First-principles data

WMoRh$_{2}$ (No. 123) by DFT-PBEsol -> DOS near E$_{F}$ (about ±0.2 eV) 0.479 states/eV per atom, Fermi-surface average of v$_{F}$ 7.146 10⁵ m/s, arithmetic mean of the Voigt and Reuss shear moduli 167.6 GPa, Hill-averaged Young's modulus 426.1 GPa, C$_{11}$ 625.5 GPa, C$_{12}$ 99.99 GPa
MgZnO2 (P-4m2), +1% uniaxial strain along [001] by rigid-ion Morse (force field) -> E$_{strain}$ 0.145 meV per atom, uniaxial tensile stress (negative in compression) 0.402 GPa
CaP4 (P21/c) by DFT-PBEsol -> arithmetic mean of the Voigt and Reuss shear moduli 22.19 GPa, Hill-averaged Young's modulus 58.17 GPa, Voigt-Reuss-Hill Poisson ratio ν$_{VRH}$ 0.310, polycrystalline longitudinal sound velocity 5.789 km s⁻¹, speed of sound (shear waves, polycrystal) 3.035 km s⁻¹
NbCu (P4/mmm) by DFT-PBEsol -> Debye temperature derived from elastic moduli 356.1 K
BeAl$_{2}$Te$_{3}$Se (No. 1) by DFT-HSE06 -> calculated minimum direct energy gap 2.449 eV
Al$_{4}$PAs$_{3}$ (No. 25) by DFT-PBEsol -> E$_{form}$ -0.5 eV atom⁻¹
PtNi$_{4}$ (No. 87), -4.5% uniaxial strain along [110], other dimensions held by DFT-PBEsol -> lowest zone-centre optic mode frequency (negative when imaginary) 168.8 cm⁻¹
ZnSbP (P1) by MACE-MPA-0 (machine-learned potential) -> V/N 24 A^3/atom
Zr$_{3}$O$_{4}$ (No. 139) by DFT-HSE06 -> calculated band gap 0.0 eV
Na$_{4}$Br$_{3}$I (No. 121) by DFT-HSE06 -> calculated band gap 4.9 eV
Ga3Al3P2Sb4 (P3m1) by DFT-r2SCAN -> unit-cell edge length a 4.178 Å, c-axis length 20.72 Å, density 4.448 g cm⁻³, nearest-neighbor distance averaged over all atoms 2.514 Å, minimum first-shell coordination distance d$_{min}$ of Al 2.385 Å, maximum first-shell bond length around aluminum 2.676 Å
RuCu (P4/nmm) by DFT-r2SCAN -> ρ$_{ab}$ (phonon-limited, 300 K) 8.019 μΩ·cm, phonon resistivity ρ$_{ph}$ parallel to c at room temperature 15.37 μΩ·cm, λ$_{ep}$ 0.364, electronic mean free path at room temperature 7.469 nm
Ti$_{2}$Cd (No. 139), on the lattice of Ti2Ir by DFT-HSE06 -> calculated band gap 0.0 eV
W2Ta3 (C2/m), on the lattice of Nb2Ta3 by DFT-PBEsol (remark: without LO-TO splitting) -> highest-frequency Γ mode without LO–TO splitting 163 cm⁻¹
3C-carborundum (No. 216), +1.5% biaxial strain in the (110) plane, other dimensions held by GFN1-xTB (tight binding) -> E$_{strain}$ 7.869 meV per atom, average in-plane normal stress (+ tensile, − compressive) 7.223 GPa
Hf$_{4}$Ta$_{4}$Se$_{3}$S (No. 107) by rVV10 (remark: without LO-TO splitting) -> highest-frequency Γ mode without LO–TO splitting 286 cm⁻¹
Ag4Zn2Si2Se3S5 (P1) by DD-RSH-CAM -> calculated band gap 2.6 eV
ScAgCd$_{2}$ (No. 225), -0.8% biaxial strain in the (111) plane by DFT-r2SCAN -> unit-cell edge length a 6.775 Å, density 8.066 g cm⁻³, nearest-neighbor distance averaged over all atoms 2.924 Å, minimum first-shell coordination distance d$_{min}$ of Cd 2.923 Å, maximum first-shell bond length around cadmium 2.967 Å, (111) out-of-plane strain 0.466 %
InAl$_{2}$PAs$_{2}$ (No. 119) by DFT-r2SCAN (remark: doubtful) -> conduction-band effective mass 0.16 m_e
CaMg3Au4 (P4/mmm) by PET-MAD-S 1.6 (machine-learned potential) (remark: without LO-TO splitting) -> highest-frequency Γ mode without LO–TO splitting 262 cm⁻¹
MgNiSi (No. 129) by AM05 -> DOS near E$_{F}$ (about ±0.2 eV) 0.510 states/eV per atom
Ti$_{4}$AgAl$_{3}$ (No. 47) by SOGGA -> DOS near E$_{F}$ (about ±0.2 eV) 0.982 states/eV per atom
Cs$_{2}$La$_{2}$ZnCdSe$_{6}$ (No. 38), on the lattice of Cs2La2ZnCdTe6 by DFT-HSE06 -> calculated minimum direct energy gap 2.836 eV
Au4BrCl3 (Amm2) by DFT-PBEsol -> calculated band gap 0.8 eV